Simulation summary

formula	case	method	remark	result
dissociation of adsorbed CH$_{3}$CH$_{2}$CHC into adsorbed CH$_{2}$CH$_{2}$CHC and H on Rh(211)	-	optB88-vdW//rev-vdW-DF2	not checked against measurements	reaction energy (each species adsorbed separately) -0.03 eV
dissociation of adsorbed CH$_{3}$C into adsorbed CH$_{2}$C and H on Ru(10-11)	-	RPBE//rev-vdW-DF2	not checked against measurements	reaction energy (each species adsorbed separately) 0.21 eV
the reaction SiHF3* → SiHF2* + F* on Ir(211)	-	RPBE//rev-vdW-DF2	not checked against measurements	reaction energy (each species adsorbed separately) 0.15 eV
bare Si(100), with buckled dimers (p(2×2))	reaction GeCl4 → GeCl3* + Cl*, 1.18 nm² cell	rev-vdW-DF2//r²SCAN+rVV10	not checked against measurements	reaction energy (from the separated reactants to the adsorbed products) -3.09 eV